- RbLiNpO3 [Cmcm]: r²SCAN shifted to the HSE06 gap refractive index at long wavelengths 1.91, electronic permittivity 3.66, refractive index at 589 nm 2.00, birefringence at long wavelengths 0.326, birefringence at 589 nm 0.468, Abbe number 9.1
- CoTeO<sub>4</sub> [P2/m]: r²SCAN+U+rVV10 shifted to the HSE06 gap refractive index at long wavelengths 2.00, electronic permittivity 4.01, refractive index at 589 nm 2.06, birefringence at long wavelengths 0.249, birefringence at 589 nm 0.276, onset of direct absorption at 1 per μm 3.07 eV